Calculated properties

diamond cubic silicon (Fd-3m), substitutional Se impurity adjacent to a substitutional Au impurity, charge +2, spin 1/2, about Cs symmetry, nucleus: Si with 4 Si at 2.35 to 2.37 Å, 7.82 Å from the atom with the most spin, mean of 2 alike
functional: HSE
remark: the isotropic part lacks core polarization
isotropic hyperfine constant a(²⁹Si): -9.29 MHz
²⁹Si anisotropic hyperfine parameter b (with A∥ = a + 2b): -2.67 MHz

gas-phase dissociative ionization e⁻ + IrCp(vtms)(CO) → IrCp(CO) + SiMe3(vinyl)⁺ + 2 e⁻, vtms: vinyltrimethylsilane
functional: ωB97M-V//ωB97X-D3(BJ)
remark: not checked against measurements; a ground state's spin is unsure
minimum energy thermochemically required for the reaction at 0 K: 11.79 eV

hydroxylated α-Al₂O₃(0001) with a bridging OH density of 15.3 nm⁻², band of the C-C stretch of CH bonded to two C and Hf (mixed with the bend of CH bonded to two C and Hf; C-C stretch of CH3 bonded to C; the highest in wavenumber of 4 such; one mode per cell) at the reacting site after the step O-H* + Hf(MeCp)2Me(OMe) → O-Hf(MeCp)2(OMe)* + CH4, lateral cell size 1.4 nm²
functional: GGA-PBEsol
remark: such values missed their lab check in r2SCAN+rVV10; the product may have lower forms
band position (harmonic approximation): 1497 cm^-1

α-cristobalite SiO2(101) with 4.9 single silanols per nm², band of the torsion of OH bonded to Si (one mode per cell) at the reacting site before the step O-HfBr3* + H2S → O-HfBr2(SH)* + HBr (earlier: HfBr4 binds at O-H and loses Br as HBr), 1.6 nm² cell
functional: r2SCAN+rVV10
remark: such values missed their lab check in r2SCAN+rVV10
band position (harmonic approximation): 489 cm^-1
ν̃_harm with H replaced by ²H: 351 cm^-1

Zn4SeS3 (P-43m), C on S's site, an ordered alloy, in the growth that favours it most, with chemical potentials relative to the elements of 0 eV for C and -1.97 eV for S
functional: r2SCAN with HSE06 band edges
remark: the defect may not keep this charge in a larger cell; an unsure finite-size correction; not checked against measurements
defect formation energy of the +4 charge state for EF at the valence band edge: 3.56 eV

the second intermediate in the aqueous cleavage of the Al-P bond of Al(OH)2(H2O)-PH2 (a cluster model of AlP) by HCl, 3 further explicit waters, etchant at 1 mol/L, its parts already together, a path on which the metal first binds the new group; at this point: with the bond whole and a new group other than water on the metal
functional: B3LYP-D4/C-PCM
Al–P(leaving group) distance: 2.699 Å
Al–Cl bond distance (new bond): 2.230 Å
angle between the newly bound group and the leaving group at the reaction center: 86 deg

isolated Pd adatom at the A-type step (square microfacet) of Pt(111)
functional: transition-state theory on RPBE with PBEsol's prefactor
remark: the same calculation in r2SCAN+rVV10 missed its lab check on barriers; the prefactor is assumed, and may be tenfold off
per-path rate constant for interlayer exchange down the step at 25 °C: 580 s⁻¹
per-path rate constant for interlayer exchange down the step at 100 °C: 48000 s⁻¹
per-path rate constant for interlayer exchange down the step at 250 °C: 7.5e+06 s⁻¹
per-path rate constant for interlayer exchange down the step at 400 °C: 1.2e+08 s⁻¹

Ge(100)-(2×1) with one OH and one H coadsorbed on each dimer in a non-alternating arrangement along the row, Ru atom (in HO4Ru; bonded to 4 O) of reacted RuO4 (turned into HO4Ru (with H from the slab, on Ge)), surface concentration Γ = 0.78 nm⁻²
functional: r2SCAN+rVV10
remark: other products may be lower
Ru-O bond length (min): 1.64 Å
longest Ru–O bond length: 2.10 Å
vertical offset Δz from the highest non-H atom of the pre-adsorption surface: 1.1 Å

transition state of the gas-phase ligand metathesis of WHCl₄ with SiH₄ yielding WH₂Cl₃ and SiH₃Cl, on the doublet potential energy surface
functional: ωB97X-V
breaking W–Cl bond length: 2.48 Å
breaking-bond W-Cl MBO: 0.59
breaking Si–H bond length: 1.80 Å
breaking-bond Si-H MBO: 0.33
length of the forming W–H bond: 1.74 Å
Mayer bond order between the bond-forming W and H atoms: 0.58

Rh5 cluster adsorbed on the clean (-111) surface of monoclinic ZrO₂, minimum-energy configuration found, non-reacted with the surface
functional: rev-vdW-DF2
remark: the same calculation in r2SCAN+rVV10 missed its lab check
energy per atom above the bulk-metal reference: 1.91 eV
cohesive energy per atom of the adsorbed cluster, including its bonding to the surface, vs. free atoms (positive = bound): 4.21 eV
fragmentation energy into adsorbed clusters of 3 and 2 atoms: 2.51 eV

(0001) facet of LaF₃, ligand transfer F* + HCOOH → HCOO* + HF, which hands HCOO to a top La atom (originally bonded to 9 F), lateral cell area of 1.33 nm²
functional: rev-vdW-DF2//r2SCAN+rVV10
remark: r2SCAN+rVV10 missed its lab check on barriers; a lower path may exist; the saddle may be that of another motion
activation energy from the adsorbed state: 0.52 eV
ETS − E_separated reactants: -0.35 eV
reverse activation barrier relative to the adsorbed products: 0.42 eV
max_(i<j) (Ej − Ei) along the reaction path, including desorption: 0.93 eV

tantalum (Im-3m), S diffusing interstitially, H₂S/H₂ atmosphere at 1 bar per gas, treated as a dilute solid solution with no compound precipitation
functional: RPBE + harmonic transition-state theory on rescaled r2SCAN geometries and vibrations
remark: not checked against measurements
base-10 logarithm of the permeability in atoms per meter per second at 100 °C: 0.8
base-10 logarithm of the permeability in atoms per meter per second at 400 °C: 9.1
base-10 logarithm of the permeability in atoms per meter per second at 800 °C: 13.1